Calculated properties

| Formula | Case | Theory | Remark | lg of the uptake rate on surface-oxidised Co relative to that on SiO₂, at 150 °C | lg of the uptake rate on surface-oxidised Co relative to that on SiO₂, at 250 °C | lg of the uptake rate on surface-oxidised Co relative to that on SiO₂, at 350 °C |
|---|---|---|---|---|---|---|
| wurtzite CoO(0001) with 5.7 bridging OH per nm² (a model of cobalt's native oxide) versus amorphous SiO2 with 4.1 OH per nm² | initial uptake of HfCl4 with no inhibitor, precursor at 10 Pa | transition-state theory on r2SCAN+rVV10 (no better than guessing on published processes) | this method missed its lab check on sticking probabilities; first steps on ideal surfaces, not a film's selectivity; one patch of a glass that a learned potential made; the slab has a lower form; this approach missed its lab check on selectivity; uptake on oxidised Co may be too high | 0.0 | 0.0 | 0.0 |